Calculated properties

compound & symmetry & theory & result \\
\hline
rhombohedral Al4Ga2Sb5As & No. 146 & MACE-MPA-0 (machine-learned potential) & K0 53 GPa \\
tetragonal Pd5ZnSe & No. 123 & DFT-r2SCAN & ρph(300 K) in the ab plane 35.38 micro-ohm cm; phonon-limited resistivity along the c axis at room temperature 21.55 micro-ohm cm; λep 0.196; electron mean free path (EMFP) at room temperature 11.85 nm \\